We ran HSE06 on Ni3PtPd3Al in C2/c and found that its spin polarization around the Fermi energy is -22.03 % and its maximum spin magnetic moment on a single atom is 1.103 Bohr magnetons.
We ran DD-PBE0 on a substitutional Mn impurity at the Ca site in CaWO4 in I4_1/a (25% Mn doping) and found that its computed max. energy gap near EF is 6.469 eV, its computed gap between the highest occupied and lowest unoccupied levels is 6.469 eV, its total magnetization of the cell is 5 Bohr magnetons and its maximum spin magnetic moment on a single atom is 4.633 Bohr magnetons.
We ran r²SCAN+SOC on the (010) surface plane of Hf3P in Cmcm (10.2 Å thick film) and found that its electron work function is 4.03 eV.
We ran HSE06 on CsC2N5 in C2/c (remark: doubtful: it relaxed to a cell whose proportions differ from the given one's by over 8%) and found that its computed max. energy gap near EF is 5.922 eV and its computed gap between the highest occupied and lowest unoccupied levels is 5.922 eV.
We ran HSE06 on the (100) surface plane of GaAl2AsSb2 in I-4m2 (8.5 Å thick film) and found that its electron affinity (EA) is 3.91 eV.
We ran r²SCAN+SOC on the (001) surface of MoRh2 in Pnma (16.4 Å film) and found that its electronic density of states near the Fermi level (within about 0.2 eV) is 0.673 states/eV per atom.
When a substitutional Cu impurity at the Ga site in LaRh2GaGe in I4mm (1 in every 5 substituted) is calculated with HSE06, the substitutional energy is 1.60 eV.
We ran TPSSh on a substitutional Sb impurity at the Te site in ordered In0.5Ga0.5S0.5Te0.5 in P-6m2 (1 in every 8 substituted) and found that its computed gap between the highest occupied and lowest unoccupied levels is 0.000 eV.
When the (001) surface plane of Ti2TaMo6 in C2/m (8.2 Å thick film) is calculated with PBEsol, the surface energy is 3.09 J m⁻².
When neutral interstitial Cu in CsIrS2 in P6_3/mmc (supercell size: 32 atoms) is calculated with r²SCAN+D3(BJ), the computed max. energy gap near EF is 1.187 eV and the computed gap between the highest occupied and lowest unoccupied levels is 0.000 eV.
When Pt3Ag in I4/mmm is calculated with PBEsol, the electronic density of states near the Fermi level (within about 0.4 eV) is 1.099 states/eV per atom.
We ran optPBE-vdW on Ti3Ru2Cu in P4/mmm and found that its electronic density of states near the Fermi level (within about 0.4 eV) is 0.696 states/eV per atom.